Computed values

vdW-DF-cx gives a neutral Al vacancy (site 1 of 3) in Sr2CaAg2Al7 (C2/m) (36-atom cell, from the pure elements) (remark: doubtful: it includes the strain energy of another functional's geometry) a defect formation energy of 1.6 eV. mBEEF predicts that the neutral V_Ra defect in ZrRa₂O₄ (I4/mmm, no. 139) (35-atom cell, from the pure elements) (remark: doubtful: it includes the strain energy of another functional's geometry) has a defect formation energy of 7.7 eV. HSE06 hybrid DFT gives the neutral V_Rh defect (11-fold site) in Rh₃ZrGe₂ (P6₃/mmc, no. 194) (36-atom cell, from the pure elements) (remark: doubtful: it includes the strain energy of another functional's geometry) a defect formation energy of 3.1 eV. mBEEF gives the neutral V_Sb defect in Al₃AsSb₂ (I-4m2, no. 119) (54-atom cell, from the pure elements) (remark: doubtful: it includes the strain energy of another functional's geometry) a defect formation energy of 3.9 eV.